Simulation summary

2H-CuYO$_{2}$, +0.5% (0001) biaxial strain / PBEsol / mean atomic volume 15.1 Å³/atom
MnSr$_{2}$O$_{3}$ [Immm, orthorhombic], -0.5% uniaxial deformation along [010] / PBEsol / mean atomic volume 14.2 Å³/atom
AlGa$_{3}$Ba [I4mm, tetragonal] / HISS / mean atomic volume 22.5 Å³/atom
LaSc3InN5 [Imm2] / HSE06 / mean atomic volume 13.1 Å³/atom
Mo4PdSi5 [P4/mmm] / PET-MAD-S 1.6 (machine-learned potential) / mean atomic volume 13.8 Å³/atom
Pb$_{4}$S$_{2}$SeTe [I$\bar{4}$2m, tetragonal] / PBEsol / mean atomic volume 38.5 Å³/atom
BiPtBaO$_{6}$ [P312, trigonal] / MACE-MPA-0 (machine-learned potential) / mean atomic volume 17.3 Å³/atom
Ba2SrMg [F-43m] / HSE06 / mean atomic volume 48.5 Å³/atom
Ga$_{3}$InN$_{4}$ [P$\bar{4}$m2, tetragonal], +2.25% uniaxial deformation along [100] / GFN1-xTB (tight binding) / mean atomic volume 14.0 Å³/atom
GaIn$_{3}$P$_{2}$Sb$_{2}$ [C2, monoclinic], +3% (100) biaxial strain / PBEsol / mean atomic volume 28.8 Å³/atom
Nb2GaC [R3m] / PBEsol / mean atomic volume 14.1 Å³/atom
Pb$_{2}$SeTe [P4/nmm, tetragonal] / PET-OMat-S (machine-learned potential) / mean atomic volume 32.8 Å³/atom
BiTiS$_{2}$ [P$\bar{6}$m2, hexagonal] / PET-OMat-S (machine-learned potential) / mean atomic volume 22.0 Å³/atom
ZnCuNiSr [R3m, rhombohedral] / r2SCAN+rVV10 / mean atomic volume 19.6 Å³/atom
Ga$_{2}$AlCa [Cmcm, orthorhombic] / r2SCAN+rVV10 / mean atomic volume 19.9 Å³/atom
ZnAu$_{4}$Sc [P$\bar{1}$, triclinic] / HSE03 / mean atomic volume 17.6 Å³/atom